## tetragonal Fe5Ga2Si (I4/mmm)
r2SCAN meta-GGA results
density: 7.58 g/cm³
energy above competing phases: 46 meV/atom
cohesive energy: 4.33 eV/atom
states at Fermi level: 0.54 per eV per atom

## rhombohedral Zr2AgB3 (R-3m), plane: (0 0 1), along: 1 0 0
r2SCAN meta-GGA results
ideal shear strength of the (001) planes along a: 1.7 GPa
shear strain at the peak stress: 4 %